Computed values

CaLaLiS₃ in C2/m, monoclinic, on the lattice of CaYLiS3 by DFT-HSE06 → calculated smallest direct gap 2.446 eV
SnC₃Si₆ in Cm, monoclinic by LAK (remark: doubtful: it includes the strain energy of another functional's geometry) → energy of formation 0.37 eV per atom
NiGe in P213 by WC (remark: without LO-TO splitting) → top optical phonon 244 cm⁻¹
RbLiCaSe2 in I-4m2 by PET-OMAD-S (machine-learned potential) → bulk modulus 16 GPa
triclinic CaGe₂O₅, +2% biaxial strain in the (100) plane, other dimensions held by rigid-ion Morse (force field) → lowest optical phonon at the zone centre (negative if imaginary) 85.42 cm⁻¹
Hf3Al2B4 in R32 by PET-OMAD-S (machine-learned potential) → volume 12.2 Å³ per atom
LuGa4AlP6 in P3m1 by DFT-HSE06 → volume 21.8 Å³ per atom
Ba₄SbBiO in I4mm, tetragonal by SevenNet-0 (machine-learned potential) → bulk modulus 31 GPa